Calculated properties

| Crystal | Space group | Case | Method | Remark | Smallest-magnitude principal value of the ⁶⁹Ga hyperfine tensor [MHz] | Gallium-69 hyperfine parameter along the principal axis of second-strongest coupling [MHz] | Principal value of A(⁶⁹Ga) with the greatest magnitude [MHz] |
|---|---|---|---|---|---|---|---|
| beta-Ga2O3 | C2/m | Fe on Ga's site next to Mg on Ga's site, charge 0, spin 2, on the Ga site with 6 O at a mean 2.00 Å and the Ga site with 6 O at a mean 2.00 Å, about C1 symmetry, nucleus: Ga with 6 O at 1.92 to 2.11 Å, 3.06 Å from the atom with the most spin | HSE06 | the isotropic part lacks core polarization | 7.88 | 8.15 | 10.7 |
| wurtzite gallium mononitride | - | Fe$_{\mathrm{Ga}}$-Be$_{\mathrm{i}}$ pair, charge +1, spin 2, about Cs symmetry, nucleus: Ga with 4 N at 1.92 to 1.96 Å, 3.23 Å from the atom with the most spin | HSE06 | the isotropic part lacks core polarization | 11.0 | 11.6 | 14.6 |
| cubic gallium monophosphide | - | Zn$_{\mathrm{Ga}}$-H$_{\mathrm{i}}$ pair, charge -1, spin 1/2, about Cs symmetry, nucleus: Ga with 4 P at 2.36 Å, 3.89 Å from the atom with the most spin | HSE06 | this charge is never the stable one; the isotropic part lacks core polarization | 87.9 | 89.6 | 102 |
| zinc blende gallium monoarsenide | - | Ta$_{\mathrm{i}}$, charge +1, spin 1, about C3v symmetry, nucleus: Ga with 4 As at 2.44 to 2.48 Å, 4.75 Å from the atom with the most spin, mean of 3 alike | HSE06 | the isotropic part lacks core polarization | 5.07 | 5.32 | 6.03 |